| Formula | Space group | System | Theory | Result |
|---|---|---|---|---|
| MgRuGe2O6 | C2/m | on the lattice of MgRuPb2O6 | HSE03 | total magnetic moment per atom 0.18 μB per atom |
| NiCoZrHf | Amm2 | +2% isotropic strain within the (001) plane | HSE06 | density of states N(E) averaged over approximately EF ± 0.2 eV 0.652 states/eV per atom; mean magnitude of the group velocity on the Fermi surface 3.496 10⁵ m/s; ΔE vs. the undeformed cell 7.764 meV atom⁻¹; mean in-plane stress (negative in compression) 3.056 GPa |
| Ni3RuSi8 | Pm-3m | - | r²SCAN | formation energy per atom -0.38 eV/atom |
| PdNb | Pmma | - | r²SCAN | volume 16.2 Å³ per atom |